amorphous Al2O3 with 7.2 OH per nm², MoOCl4 adsorbed on a full inhibitor layer of (dimethylamino)trimethylsilane (bound by SiMe3(NMe2) + H* → SiC3H9* + C2H7N; 2.7 per nm²), less one molecule per cell,, 1.11 nm² cell, gas at 10 Pa by transition-state theory on rev-vdW-DF2//r2SCAN+rVV10 (remark: not checked against measurements; one patch of a glass that a learned potential made; the slab has a lower form; with estimated vibrations) → log10 θ_eq of the intact molecule at 400 °C, neglecting reactions -8.0
a-HfO₂ slab with 6.7 surface OH per nm², TiCl4 adsorbed, 10 Pa gas pressure, 1.19 nm² cell by transition-state theory on HSE06-D3(BJ)//r2SCAN+rVV10 (remark: not checked against measurements; includes a surface proton's move; one patch of a glass that a learned potential made; the adsorbed molecule has a nearly broken bond) → log10 θ_eq of the intact molecule at 250 °C, neglecting reactions 0.0
a-SiO₂ slab with 4.1 surface OH per nm², tricarbonyl(trimethylenemethane)ruthenium adsorbed on a full inhibitor layer of trimethoxy(phenyl)silane (bound by SiPh(OMe)3 + H* → SiC8H11O2* + CH4O; 2.1 per nm²), less one molecule per cell,, 10 Pa gas pressure, 1.45 nm² cell by transition-state theory on r2SCAN+rVV10 (remark: not checked against measurements; one patch of a glass that a learned potential made; the reference layer relaxed to a lower form; the slab has a lower form; with estimated vibrations) → log10 θ_eq of the intact molecule at 250 °C, neglecting reactions -6.9
a-Si₃N₄ with an areal density of 4.3 per nm² for NH₂ and 4.3 per nm² for NH, MoCl5 adsorbed on a full inhibitor layer of 1,2-ethanedithiol (bound by ethanedithiol + NH2* → C2H5S2* + NH3; 3.4 per nm²), 10 Pa gas pressure, 1.16 nm² cell by transition-state theory on rev-vdW-DF2//r2SCAN+rVV10 (remark: not checked against measurements; one patch of a glass that a learned potential made; the reference layer relaxed to a lower form; the slab has a lower form; with estimated vibrations) → log10 θ_eq of the intact molecule at 400 °C, neglecting reactions -6.5